DFT results

SrIr2B2 (Fddd) / GAM / average DOS within approximately ±0.4 eV of the Fermi level: 0.193 states/eV per atom
Sc4ZrNi2Bi (Fmmm), Sb substituting for Bi, 1 in 4 / HSE12 / average DOS within approximately ±0.4 eV of the Fermi level: 0.480 states/eV per atom
Fe13Si3 (Pm-3m) / r2SCAN / average DOS within approximately ±0.4 eV of the Fermi level: 0.695 states/eV per atom / spin polarization near the Fermi level: -45.14 % / largest on-site spin moment: 2.803 Bohr magnetons
Mg3ZnGa4 (P-1), neutral Zn vacancy, 32-atom cell / HSE12s / average DOS within approximately ±0.4 eV of the Fermi level: 0.312 states/eV per atom
Y8GaSe4S3 (R-3m), I(Se) (site 2 of 2), 25% I substitution / WC / average DOS within approximately ±0.4 eV of the Fermi level: 0.372 states/eV per atom
Y8SiBi3Te4 (R-3m), neutral Y(Te) (site 1 of 2), 32 atoms/cell / MS-PBEl / average DOS within approximately ±0.4 eV of the Fermi level: 0.459 states/eV per atom
Nb6FePd (Pm-3) / LDA / average DOS within approximately ±0.4 eV of the Fermi level: 0.975 states/eV per atom
TiAg3Zn12 (P4/mmm) / HSE06 / average DOS within approximately ±0.4 eV of the Fermi level: 0.279 states/eV per atom
FePd3 (C2/m) / TM / average DOS within approximately ±0.4 eV of the Fermi level: 0.831 states/eV per atom / spin polarization near the Fermi level: -38.72 % / largest on-site spin moment: 3.311 Bohr magnetons; vs expt.: FePd3 (phase not stated): ordered moment 3 μB (for Fe)
Sc2SbSe (R-3m), Bi(Sc), substituted fraction x = 1/14 / LDA / average DOS within approximately ±0.4 eV of the Fermi level: 0.514 states/eV per atom
ZrCrGe (P31m), neutral Zr(Cr), 27 atoms/cell / SOGGA / average DOS within approximately ±0.4 eV of the Fermi level: 0.690 states/eV per atom / spin polarization near the Fermi level: 6.46 % / net μ_spin per cell: 13.46 Bohr magnetons / largest on-site spin moment: 2.140 Bohr magnetons
Pd3Pt2Ag3 (Amm2) / vdW-DF-cx / average DOS within approximately ±0.4 eV of the Fermi level: 0.828 states/eV per atom
La4Sn3 (I-43d) / PBEsol (remark: doubtful: the average over energy may be far from the value at the Fermi level itself, and can even change the other way) / average DOS within approximately ±0.4 eV of the Fermi level: 0.699 states/eV per atom
Ti3Pt (Pm-3n), Au(Pt), substituted fraction x = 1/8 / r2SCAN+rVV10 / average DOS within approximately ±0.4 eV of the Fermi level: 1.131 states/eV per atom
ordered PbCd0.5Hg0.5Sn2Se4 (P2/m) / TASK / average DOS within approximately ±0.4 eV of the Fermi level: 0.180 states/eV per atom
TaNb2Ru5 (Pbam), W(Ta), substituted fraction x = 1/4 / HSE06 / average DOS within approximately ±0.4 eV of the Fermi level: 0.324 states/eV per atom
La6RhCo2 (P-31m) / r2SCAN+rVV10+SOC / average DOS within approximately ±0.4 eV of the Fermi level: 0.882 states/eV per atom
Hf6N2O (P-31m), P(N), substituted fraction x = 1/6 / HSE06 / average DOS within approximately ±0.4 eV of the Fermi level: 0.457 states/eV per atom
Sc2IrCo (P4/mmm), Ti(Sc), substituted fraction x = 1/16 / r2SCAN (remark: doubtful) / average DOS within approximately ±0.4 eV of the Fermi level: 0.351 states/eV per atom / spin polarization near the Fermi level: 16.53 % / net μ_spin per cell: 3.219 Bohr magnetons / largest on-site spin moment: 1.289 Bohr magnetons
AuAsTe (P-1), neutral H(i), 30 atoms/cell / BEEF-vdW / average DOS within approximately ±0.4 eV of the Fermi level: 0.334 states/eV per atom
Y4Co2Pd (C2/m) / HSE06 / average DOS within approximately ±0.4 eV of the Fermi level: 0.431 states/eV per atom
Zr2TiCN2 (P3m1), Mo(Zr) (next to 3 C and 3 N), 25% Mo substitution / PBEsol / average DOS within approximately ±0.4 eV of the Fermi level: 0.371 states/eV per atom
Sr2Cu4AlGe3 (C222), Pd substituting for Cu (site 3 of 3), 1 in 12 / SOGGA / average DOS within approximately ±0.4 eV of the Fermi level: 0.423 states/eV per atom
ordered Sr0.5Ca2.5Mg2 (P4/mmm), Na(Ca) (site 2 of 3), substituted fraction x = 1/20 / PBEsol / average DOS within approximately ±0.4 eV of the Fermi level: 0.955 states/eV per atom
TiCuAl5 (R3m), vanadium-on-Ti substitution, substituted fraction x = 1/4 / r2SCAN / average DOS within approximately ±0.4 eV of the Fermi level: 0.554 states/eV per atom
Hf2Zr7 (P-62m), Ti substituting for Zr (11-fold site), 1 in 21 / optPBE-vdW / average DOS within approximately ±0.4 eV of the Fermi level: 1.201 states/eV per atom
Mn5Si3-type Zr5Si3, Co(Si), substituted fraction x = 1/12 / PBEsol / average DOS within approximately ±0.4 eV of the Fermi level: 0.665 states/eV per atom
TiHfTaSe6 (P1), neutral V(Ta), 36 atoms/cell / HSE06+D3(BJ) / average DOS within approximately ±0.4 eV of the Fermi level: 0.191 states/eV per atom
TiRh3 (Pm-3m), Y substituting for Rh, 1 in 24 / r2SCAN / average DOS within approximately ±0.4 eV of the Fermi level: 0.795 states/eV per atom
ZrCoZn (P31m), Mn(Co) (9-fold site), substituted fraction x = 1/9 / r2SCAN+rVV10 / average DOS within approximately ±0.4 eV of the Fermi level: 0.851 states/eV per atom
Ag2Au6Al (Immm) / AM05 / average DOS within approximately ±0.4 eV of the Fermi level: 0.314 states/eV per atom
Fe4Co3Ni (R-3m), neutral Fe(Co) (site 2 of 2), 32 atoms/cell / r2SCAN / average DOS within approximately ±0.4 eV of the Fermi level: 0.691 states/eV per atom / spin polarization near the Fermi level: -61.71 % / net μ_spin per cell: 74.19 Bohr magnetons / largest on-site spin moment: 3.110 Bohr magnetons